Calculated properties

HSEsol gives ordered ZnSe0.25S0.75 (space group P-43m, #215) a calculated energy gap of 2.98 eV.